At the r2SCAN level, 2H-MoTe2 in P6_3/mmc shows a modulus of elasticity in shear of 21 GPa and a tensile modulus of 50 GPa. According to r2SCAN, CoMgLiB6 in Pmma (spin-orbit: if heavy) has an Allen-Dynes logarithmic average frequency ωln (r2SCAN, any SOC correction included) of 44.9 meV, a clean-limit London penetration depth (r2SCAN, with any spin-orbit correction) of 78 nm, a ξ0 (clean limit, r2SCAN + any SOC correction) of 254 nm, a relative width of the superconducting gap distribution on the Fermi surface in r2SCAN, with any spin-orbit coupling correction of 49 % and a λ × mean-squared phonon energy from r2SCAN (SOC correction included, if any) of 1504 meV². According to strained cells' levels (r2SCAN, without spin-orbit coupling), ZnHgSe2 in I-42d has a CBM deformation potential E_def of 5.1 eV. At the Boltzmann equation in PET-MAD, on a structure that the potential relaxed and DFT didn't level, TiO2 in C2/m (temperature: 300) shows an orientationally averaged κph at T = 300 K from the BTE with MLIP force constants of 7.53 W m-1 K-1, a highest principal lattice thermal conductivity at 300 K from the Peierls–Boltzmann equation with a machine-learned force field of 9.84 W m-1 K-1, a Boltzmann-transport lattice thermal conductivity κl along the poorest-conducting direction at 300 K from a machine-learned force field of 6.09 W m-1 K-1, a κph anisotropy ratio (max/min, 300 K, MLFF + BTE) of 1.62, a directionally averaged lattice thermal conductivity κL of the isotopically pure crystal at 300 K from the phonon BTE with an ML potential of 7.55 W m-1 K-1 and a MLIP-BTE average phonon linewidth normalized by frequency at 300 K of 3.13 %. In experiments on TiO2 (rutile, P42/mnm), the thermal conductivity is 8.3 W/(m K) (ceramic, 298 K). According to r2SCAN, GaIn2Cu3Se6(2 0 -1) surface in C2 has a surface energy of 0.41 J m-2. According to r2SCAN, 24R-SiC(01-15) surface (remark: may be polar) has a surface energy of 3.66 J m-2. In experiments on SiC (phase not stated), the mean surface energy is 2.8 J/m² (ceramic). At the r2SCAN+rVV10 level, Bi4BaRb3O12 in P4/mmm shows a calculated band gap Eg of 0.00 eV. According to r2SCAN, Ga2Li(0 1 0) surface in Imma (same orientation, cut at a different position) has a surface energy of 0.58 J m-2.